La7Ru2Ga2 [Imm2] was studied in r²SCAN, where its main component V_zz of the EFG tensor at Ga equals -1.94 ×10²¹ V/m², its Ga quadrupolar asymmetry parameter η_Q equals 0.60, its Ga quadrupolar coupling constant C_Q (absolute value) equals 8.02 MHz and its highest ν_NQR(Ga) equals 4.24 MHz. Ca3P2S8 [No. 164] was studied in r²SCAN, where its main component V_zz of the EFG tensor at P equals 0.023 ×10²¹ V/m² and its P quadrupolar asymmetry parameter η_Q equals 0.00. Within r²SCAN, Ag2TiV2S6 [No. 12] is found to have a main component V_zz of the EFG tensor at Ag of -20.5 ×10²¹ V/m², an Ag quadrupolar asymmetry parameter η_Q of 0.02, a main component V_zz of the EFG tensor at Ti of 1.99 ×10²¹ V/m², a Ti quadrupolar asymmetry parameter η_Q of 0.73, a Ti quadrupolar coupling constant C_Q (absolute value) of 11.9 MHz and a highest ν_NQR(Ti) of 2.41 MHz. Y2ZnIn [P4/mmm] was studied in r²SCAN, where its main component V_zz of the EFG tensor at Y equals 0.72 ×10²¹ V/m², its Y quadrupolar asymmetry parameter η_Q equals 0.00, its main component V_zz of the EFG tensor at Zn equals 2.63 ×10²¹ V/m², its Zn quadrupolar asymmetry parameter η_Q equals 0.00, its Zn quadrupolar coupling constant C_Q (absolute value) equals 7.77 MHz and its highest ν_NQR(Zn) equals 2.33 MHz. Within r²SCAN, Sc5NiRh4 [No. 123] is found to have a main component V_zz of the EFG tensor at Ni of 1.11 ×10²¹ V/m², a Ni quadrupolar asymmetry parameter η_Q of 0.00, a Ni quadrupolar coupling constant C_Q (absolute value) of 4.35 MHz and a highest ν_NQR(Ni) of 2.17 MHz. Within r²SCAN+rVV10, Rb2CaGeBr6 [Fm-3m] is found to have a main component V_zz of the EFG tensor at Rb of 0.00 ×10²¹ V/m², a main component V_zz of the EFG tensor at Ca of 0.00 ×10²¹ V/m², a main component V_zz of the EFG tensor at Ge of 0.00 ×10²¹ V/m², a main component V_zz of the EFG tensor at Br of 16.6 ×10²¹ V/m², a Br quadrupolar asymmetry parameter η_Q of 0.00 and a Br quadrupolar coupling constant C_Q (absolute value) of 124 MHz. Ca2CuZn [No. 38] was studied in r²SCAN, where its main component V_zz of the EFG tensor at Cu equals -2.85 ×10²¹ V/m², its Cu quadrupolar asymmetry parameter η_Q equals 0.82, its Cu quadrupolar coupling constant C_Q (absolute value) equals 15.2 MHz, its highest ν_NQR(Cu) equals 8.39 MHz, its main component V_zz of the EFG tensor at Zn equals 3.60 ×10²¹ V/m² and its Zn quadrupolar asymmetry parameter η_Q equals 0.83. Within r²SCAN, Pr3GeO5(PO4) [No. 14] is found to have a main component V_zz of the EFG tensor at Ge of -6.17 ×10²¹ V/m², a Ge quadrupolar asymmetry parameter η_Q of 0.84, a Ge quadrupolar coupling constant C_Q (absolute value) of 29.3 MHz, a highest ν_NQR(Ge) of 4.58 MHz, a main component V_zz of the EFG tensor at P of 1.51 ×10²¹ V/m² and a P quadrupolar asymmetry parameter η_Q of 0.12. lithium copper pyrophosphate [No. 15] was studied in r²SCAN+U, where its main component V_zz of the EFG tensor at Li equals 0.08 ×10²¹ V/m², its Li quadrupolar asymmetry parameter η_Q equals 0.80, its Li quadrupolar coupling constant C_Q (absolute value) equals 0.078 MHz, its highest ν_NQR(Li) equals 0.043 MHz, its main component V_zz of the EFG tensor at Cu equals -12.2 ×10²¹ V/m² and its Cu quadrupolar asymmetry parameter η_Q equals 0.02. Ba(IO3)2 [C2/c] was studied in r²SCAN, where its main component V_zz of the EFG tensor at Ba equals -8.34 ×10²¹ V/m², its Ba quadrupolar asymmetry parameter η_Q equals 0.60, its Ba quadrupolar coupling constant C_Q (absolute value) equals 47.6 MHz, its highest ν_NQR(Ba) equals 25.2 MHz, its main component V_zz of the EFG tensor at I equals -54.7 ×10²¹ V/m² and its I quadrupolar asymmetry parameter η_Q equals 0.08. Within r²SCAN, Rb3Cr(O2)4 [No. 121] is found to have a main component V_zz of the EFG tensor at Cr of -1.31 ×10²¹ V/m², a Cr quadrupolar asymmetry parameter η_Q of 0.00, a Cr quadrupolar coupling constant C_Q (absolute value) of 4.77 MHz and a highest ν_NQR(Cr) of 2.38 MHz. Mn2Pd5Ga [No. 55] was studied in r²SCAN, where its main component V_zz of the EFG tensor at Mn equals -0.85 ×10²¹ V/m², its Mn quadrupolar asymmetry parameter η_Q equals 0.86, its Mn quadrupolar coupling constant C_Q (absolute value) equals 6.75 MHz, its highest ν_NQR(Mn) equals 1.82 MHz, its main component V_zz of the EFG tensor at Ga equals 4.10 ×10²¹ V/m² and its Ga quadrupolar asymmetry parameter η_Q equals 0.22. Within r²SCAN, Ca2Pd4AlSi3 [P-4m2] is found to have a main component V_zz of the EFG tensor at Ca of 1.07 ×10²¹ V/m², a Ca quadrupolar asymmetry parameter η_Q of 0.47, a Ca quadrupolar coupling constant C_Q (absolute value) of 1.05 MHz, a highest ν_NQR(Ca) of 0.220 MHz, a main component V_zz of the EFG tensor at Al of -1.20 ×10²¹ V/m² and an Al quadrupolar asymmetry parameter η_Q of 0.00. LaYRhPt [No. 38] was studied in r²SCAN, where its main component V_zz of the EFG tensor at La equals 8.80 ×10²¹ V/m², its La quadrupolar asymmetry parameter η_Q equals 0.30, its La quadrupolar coupling constant C_Q (absolute value) equals 43.8 MHz, its highest ν_NQR(La) equals 9.31 MHz, its main component V_zz of the EFG tensor at Y equals -1.54 ×10²¹ V/m² and its Y quadrupolar asymmetry parameter η_Q equals 0.73. GaSn4Se6 [No. 9] was studied in r²SCAN+rVV10, where its main component V_zz of the EFG tensor at Ga equals 4.14 ×10²¹ V/m², its Ga quadrupolar asymmetry parameter η_Q equals 0.68, its Ga quadrupolar coupling constant C_Q (absolute value) equals 17.1 MHz and its highest ν_NQR(Ga) equals 9.20 MHz. Fe4OF7 [No. 4] was studied in r²SCAN+U, where its main component V_zz of the EFG tensor at O equals -3.72 ×10²¹ V/m², its O quadrupolar asymmetry parameter η_Q equals 0.24, its O quadrupolar coupling constant C_Q (absolute value) equals 2.30 MHz and its highest ν_NQR(O) equals 0.682 MHz. Ti2NiZn [No. 123] was studied in r²SCAN, where its main component V_zz of the EFG tensor at Ti equals -0.19 ×10²¹ V/m², its Ti quadrupolar asymmetry parameter η_Q equals 0.00, its Ti quadrupolar coupling constant C_Q (absolute value) equals 1.13 MHz, its highest ν_NQR(Ti) equals 0.243 MHz, its main component V_zz of the EFG tensor at Ni equals -0.13 ×10²¹ V/m² and its Ni quadrupolar asymmetry parameter η_Q equals 0.00. BaLuAgSe3 [No. 63] was studied in r²SCAN+rVV10, where its main component V_zz of the EFG tensor at Ag equals -2.30 ×10²¹ V/m², its Ag quadrupolar asymmetry parameter η_Q equals 0.96, its main component V_zz of the EFG tensor at Ba equals 0.44 ×10²¹ V/m², its Ba quadrupolar asymmetry parameter η_Q equals 0.87, its Ba quadrupolar coupling constant C_Q (absolute value) equals 2.53 MHz and its highest ν_NQR(Ba) equals 1.42 MHz. Within r²SCAN, Sc2MgNbC [No. 123] is found to have a main component V_zz of the EFG tensor at C of -1.23 ×10²¹ V/m² and a C quadrupolar asymmetry parameter η_Q of 0.00. Within r²SCAN, LiEu3O4 [No. 62] is found to have a main component V_zz of the EFG tensor at Li of -0.05 ×10²¹ V/m², a Li quadrupolar asymmetry parameter η_Q of 0.02, a Li quadrupolar coupling constant C_Q (absolute value) of 0.050 MHz and a highest ν_NQR(Li) of 0.025 MHz. Within r²SCAN, KSb3O4Br2 [No. 38] is found to have a main component V_zz of the EFG tensor at K of 1.07 ×10²¹ V/m², a K quadrupolar asymmetry parameter η_Q of 0.79, a K quadrupolar coupling constant C_Q (absolute value) of 1.56 MHz, a highest ν_NQR(K) of 0.859 MHz, a main component V_zz of the EFG tensor at O of -8.26 ×10²¹ V/m² and an O quadrupolar asymmetry parameter η_Q of 0.23. YMg2Pd2 [I4/mmm] was studied in r²SCAN, where its main component V_zz of the EFG tensor at Pd equals -6.66 ×10²¹ V/m², its Pd quadrupolar asymmetry parameter η_Q equals 0.00, its Pd quadrupolar coupling constant C_Q (absolute value) equals 106 MHz and its highest ν_NQR(Pd) equals 31.9 MHz. Within r²SCAN, Rb2LuSi4O10F [P21/m] is found to have a main component V_zz of the EFG tensor at Lu of 16.2 ×10²¹ V/m², a Lu quadrupolar asymmetry parameter η_Q of 0.19, a Lu quadrupolar coupling constant C_Q (absolute value) of 1370 MHz and a highest ν_NQR(Lu) of 292 MHz. NaLiWS4 [Cmcm] was studied in r²SCAN+rVV10, where its main component V_zz of the EFG tensor at Na equals -0.30 ×10²¹ V/m², its Na quadrupolar asymmetry parameter η_Q equals 0.61, its Na quadrupolar coupling constant C_Q (absolute value) equals 0.751 MHz, its highest ν_NQR(Na) equals 0.399 MHz, its main component V_zz of the EFG tensor at Li equals 0.027 ×10²¹ V/m² and its Li quadrupolar asymmetry parameter η_Q equals 0.85.